HgZnSn₂As₄ (mercury zinc tin arsenide) (I4̄) by derived from HSE06, and from the study of doping limits (r²SCAN+rVV10, against HSE06's band edges) -> doping-limit window width 0.64 eV
aluminium arsenite (R3̄) by derived from HSE06, and from the study of doping limits (r²SCAN+rVV10, against HSE06's band edges) -> doping-limit window width 3.16 eV
Mg2TeSe (I-42d) by derived from HSE06, and from the study of doping limits (r²SCAN+rVV10, against HSE06's band edges) -> doping-limit window width 3.27 eV
TiSn4O10 (P-1) by derived from HSE06, and from the study of doping limits (r²SCAN, against HSE06's band edges) -> doping-limit window width 3.40 eV
MgHgCd₂S₄ (magnesium mercury cadmium sulfide) (I4̄2m) by derived from HSE06, and from the study of doping limits (r²SCAN+rVV10, against HSE06's band edges) -> doping-limit window width 2.06 eV
GaAl₂As₃ (gallium aluminum arsenide) (Cc) by derived from HSE06, and from the study of doping limits (r²SCAN, against HSE06's band edges) -> doping-limit window width 2.66 eV
CuPt-ordered Ga₀.₅Al₀.₅As by derived from HSE06, and from the study of doping limits (r²SCAN, against HSE06's band edges) -> doping-limit window width 2.58 eV
wurtz-stannite Cu₂MgSiS₄ by derived from HSE06, and from the study of doping limits (r²SCAN, against HSE06's band edges) -> doping-limit window width 0.94 eV
MnP4 (Cc) by derived from HSE06, and from the study of doping limits (r²SCAN, against HSE06's band edges) -> doping-limit window width 2.52 eV
Ag6 O8 S1 Si1 (I4₁/amd) by derived from HSE06, and from the study of doping limits (r²SCAN, against HSE06's band edges) -> doping-limit window width 1.74 eV
BeCdSn₂P₄ (beryllium cadmium tin phosphide) (I4̄) by derived from HSE06, and from the study of doping limits (r²SCAN, against HSE06's band edges) -> doping-limit window width 1.23 eV
ordered Mg₀.₂₅Zn₀.₇₅Te (I4̄2m) by derived from HSE06, and from the study of doping limits (r²SCAN, against HSE06's band edges) -> doping-limit window width 2.29 eV
AgHg₂GaS₄ (silver mercury gallium sulfide) (I4̄2m) by derived from HSE06, and from the study of doping limits (r²SCAN+rVV10, against HSE06's band edges) -> doping-limit window width 0.77 eV
Zr3N4 (Pnma) by derived from HSE06, and from the study of doping limits (r²SCAN, against HSE06's band edges) -> doping-limit window width 1.49 eV
anti-bixbyite tricalcium dinitride by derived from HSE06, and from the study of doping limits (r²SCAN, against HSE06's band edges) -> doping-limit window width 2.53 eV
Hg₃BeS₄ (mercury beryllium sulfide) (I4̄2m) by derived from HSE06, and from the study of doping limits (r²SCAN, against HSE06's band edges) -> doping-limit window width 1.51 eV